Relaxed structures from a DFT study of Co substituting for W at the coincidence interface of tetragonal WSi2(110) with Ti-terminated TiN(111)

They can include metastable forms and reference structures, such as a clean host or a free molecule. Learned potentials proposed many of the starting structures, and made any amorphous part.

A slab (CoN27Si48Ti36W23, net moment 5.3 μB), relaxed in r2SCAN with the first 30 atoms held:
135
Lattice="9.0291 0 0 4.4596 7.8509 0 0 0 33.88" pbc="T T F"
N 1.391 0.818 12.52
N 4.408 0.818 12.522
N 7.414 0.821 12.527
N 2.881 3.44 12.522
N 5.901 3.442 12.517
N 8.901 3.417 12.461
N 4.369 6.053 12.527
N 7.361 6.063 12.461
N 10.404 6.063 12.454
Ti 8.886 5.18 13.422
Ti 10.402 2.576 13.632
Ti 7.371 7.783 13.632
Ti 4.413 2.576 13.725
Ti 7.414 2.59 13.675
Ti 5.907 5.179 13.675
Ti 11.871 5.183 13.668
Ti 10.363 7.774 13.668
Ti 13.374 7.792 13.751
Si 8.937 2.497 15.885
Si 11.16 3.834 15.91
Si 6.61 3.855 15.916
Si 6.579 6.549 15.885
Si 11.193 6.523 15.89
Si 8.839 7.822 15.91
W 6.65 1.259 16.034
W 4.373 5.172 16.034
W 8.887 5.18 15.976
W 2.151 1.26 16.056
Si 4.372 2.553 16.194
Si 13.402 7.808 16.215
Ti 4.403 2.571 6.504
Ti 7.401 2.569 6.502
Ti 10.422 2.562 6.503
Ti 5.883 5.178 6.503
Ti 8.899 5.188 6.504
Ti 11.904 5.186 6.503
Ti 7.369 7.808 6.503
Ti 10.382 7.801 6.503
Ti 13.395 7.804 6.501
N 2.9 1.696 7.611
N 5.909 1.693 7.611
N 8.916 1.693 7.608
N 4.384 4.313 7.612
N 7.394 4.312 7.606
N 10.406 4.309 7.604
N 5.869 6.928 7.608
N 8.88 6.931 7.604
N 11.896 6.931 7.609
Ti 1.398 0.822 8.82
Ti 4.408 0.823 8.82
Ti 7.418 0.823 8.826
Ti 2.886 3.438 8.82
Ti 5.894 3.438 8.82
Ti 8.904 3.436 8.802
Ti 4.372 6.056 8.826
Ti 7.378 6.057 8.802
Ti 10.393 6.057 8.802
N 8.891 5.183 10.043
N 4.397 2.567 10.084
N 7.403 2.555 10.063
N 10.416 2.556 10.064
N 5.871 5.187 10.064
N 11.913 5.187 10.065
N 7.36 7.807 10.064
N 10.388 7.808 10.065
N 13.386 7.799 10.071
Ti 2.906 1.699 11.334
Ti 5.899 1.695 11.347
Ti 8.918 1.697 11.312
Ti 4.381 4.304 11.348
Ti 7.372 4.299 11.268
Ti 10.421 4.304 11.269
Ti 5.874 6.928 11.312
Ti 8.883 6.947 11.269
Ti 11.88 6.922 11.316
Si 5.533 0.597 18.247
Si 7.78 1.912 18.246
Si 3.245 4.527 18.247
Si 7.771 4.53 18.205
Si 5.499 5.832 18.246
Si 10.005 5.831 18.204
Si 1.035 0.61 18.314
Si 3.251 1.9 18.304
W 5.529 3.226 18.279
W 10.026 3.22 18.25
W 7.745 7.139 18.25
W 12.244 7.134 18.282
W 2.142 1.254 20.546
W 6.657 1.252 20.526
Si 4.402 2.57 20.542
Si 8.91 2.573 20.526
Si 6.638 3.871 20.537
Si 11.141 3.871 20.523
W 4.37 5.181 20.526
W 8.886 5.18 20.527
Si 6.632 6.488 20.526
Si 11.134 6.488 20.545
Si 8.862 7.786 20.523
Si 13.371 7.79 20.548
Si 1.022 0.602 22.817
Si 5.537 0.602 22.801
Si 3.262 1.906 22.816
Si 7.776 1.906 22.802
W 5.516 3.218 22.78
W 10.029 3.216 22.798
Si 3.252 4.528 22.801
Si 7.771 4.53 22.806
Si 5.492 5.83 22.802
Si 10.002 5.829 22.808
W 7.743 7.143 22.798
W 12.257 7.141 22.801
W 6.656 1.255 25.031
W 4.372 5.178 25.031
W 2.162 1.265 25.073
Si 4.404 2.571 25.067
Si 8.913 2.561 25.095
Si 6.626 3.864 25.066
Si 11.144 3.873 25.095
W 8.867 5.168 25.072
Si 6.623 6.496 25.095
Si 11.144 6.494 25.11
Si 8.865 7.788 25.095
Si 13.371 7.79 25.111
Co 5.515 3.217 26.95
W 10.028 3.217 27.229
W 7.744 7.142 27.229
W 12.258 7.142 27.234
Si 5.565 0.682 27.348
Si 7.693 1.921 27.347
Si 3.335 4.513 27.348
Si 5.463 5.751 27.347
Si 1.049 0.618 27.429
Si 3.272 1.912 27.371
Si 7.756 4.522 27.37
Si 9.979 5.815 27.428

A slab (CoN27Si48Ti36W23, net moment 6 μB), relaxed in r2SCAN with the first 30 atoms held:
135
Lattice="9.0291 0 0 4.4596 7.8509 0 0 0 33.88" pbc="T T F"
N 1.391 0.818 12.52
N 4.408 0.818 12.522
N 7.414 0.821 12.527
N 2.881 3.44 12.522
N 5.901 3.442 12.517
N 8.901 3.417 12.461
N 4.369 6.053 12.527
N 7.361 6.063 12.461
N 10.404 6.063 12.454
Ti 8.886 5.18 13.422
Ti 10.402 2.576 13.632
Ti 7.371 7.783 13.632
Ti 4.413 2.576 13.725
Ti 7.414 2.59 13.675
Ti 5.907 5.179 13.675
Ti 11.871 5.183 13.668
Ti 10.363 7.774 13.668
Ti 13.374 7.792 13.751
Si 8.937 2.497 15.885
Si 11.16 3.834 15.91
Si 6.61 3.855 15.916
Si 6.579 6.549 15.885
Si 11.193 6.523 15.89
Si 8.839 7.822 15.91
W 6.65 1.259 16.034
W 4.373 5.172 16.034
W 8.887 5.18 15.976
W 2.151 1.26 16.056
Si 4.372 2.553 16.194
Si 13.402 7.808 16.215
Co 2.91 1.701 4.702
Ti 4.362 2.546 6.515
Ti 10.454 2.548 6.508
Ti 7.41 2.569 6.502
Ti 5.887 5.186 6.501
Ti 8.894 5.183 6.504
Ti 11.909 5.16 6.487
Ti 7.372 7.844 6.509
Ti 10.361 7.818 6.487
Ti 13.409 7.812 6.485
N 5.915 1.691 7.605
N 8.913 1.686 7.602
N 4.385 4.32 7.605
N 7.393 4.311 7.604
N 10.406 4.32 7.599
N 5.862 6.928 7.602
N 8.889 6.926 7.599
N 11.893 6.93 7.573
N 2.898 1.695 7.687
Ti 1.384 0.814 8.835
Ti 4.423 0.811 8.836
Ti 7.418 0.819 8.812
Ti 5.892 3.437 8.816
Ti 8.906 3.435 8.798
Ti 2.883 3.457 8.836
Ti 4.369 6.058 8.812
Ti 7.379 6.059 8.798
Ti 10.398 6.06 8.791
N 8.893 5.184 10.04
N 4.401 2.569 10.088
N 7.403 2.553 10.059
N 10.414 2.556 10.068
N 5.87 5.187 10.059
N 11.913 5.192 10.066
N 7.359 7.804 10.068
N 10.392 7.806 10.066
N 13.383 7.797 10.073
Ti 2.906 1.699 11.335
Ti 5.901 1.696 11.348
Ti 8.916 1.698 11.311
Ti 4.382 4.304 11.348
Ti 7.372 4.299 11.264
Ti 10.418 4.304 11.268
Ti 5.874 6.926 11.311
Ti 8.882 6.944 11.268
Ti 11.879 6.922 11.307
Si 5.533 0.597 18.247
Si 7.779 1.912 18.246
Si 3.245 4.527 18.247
Si 7.77 4.53 18.204
Si 5.498 5.831 18.246
Si 10.004 5.83 18.205
Si 1.036 0.61 18.314
Si 3.251 1.9 18.304
W 5.529 3.226 18.279
W 10.026 3.22 18.25
W 7.745 7.139 18.25
W 12.243 7.134 18.28
W 6.659 1.248 20.527
W 2.143 1.255 20.547
Si 4.403 2.571 20.547
Si 8.909 2.574 20.523
Si 6.636 3.87 20.542
Si 11.14 3.87 20.52
W 4.367 5.186 20.527
W 8.885 5.179 20.528
Si 6.632 6.487 20.523
Si 11.133 6.487 20.543
Si 8.861 7.787 20.52
Si 13.37 7.79 20.546
Si 1.026 0.605 22.807
Si 5.533 0.609 22.796
Si 3.273 1.912 22.833
Si 7.771 1.912 22.797
W 5.515 3.218 22.778
W 10.028 3.216 22.794
Si 3.256 4.522 22.797
Si 7.759 4.524 22.823
Si 5.494 5.824 22.797
Si 9.996 5.826 22.799
W 7.743 7.143 22.794
W 12.256 7.141 22.816
W 6.65 1.264 25.046
W 4.377 5.17 25.047
W 2.162 1.266 25.065
Si 8.912 2.566 25.072
Si 11.143 3.868 25.073
W 8.865 5.167 25.064
Si 6.626 6.493 25.072
Si 11.136 6.489 25.096
Si 8.86 7.79 25.073
Si 13.378 7.794 25.097
Si 4.436 2.59 25.157
Si 6.592 3.845 25.155
W 10.028 3.217 27.213
W 7.743 7.141 27.213
W 12.257 7.143 27.219
Si 5.574 0.576 27.305
Si 7.779 1.86 27.305
Si 3.247 4.575 27.306
Si 5.451 5.858 27.305
Si 1.063 0.627 27.4
Si 3.233 1.888 27.362
Si 7.795 4.544 27.361
Si 9.963 5.807 27.399
